Calculated properties

1. Ta(NH2)Br4_ad + H_ad → Ta(NH2)Br3_ad + HBr_ad on TaN(10-11) (ε phase, N-terminated): rev-vdW-DF2 (remark: a reactant or product has no intact minimum) dTS(Ta-Br), breaking bond 4.05 Å, length of the forming Br-H bond in the transition state 1.48 Å, transition-state imaginary-mode wavenumber with immobile slab atoms, sign dropped 105 cm^-1, q_ads(TS), net Bader charge -0.51 e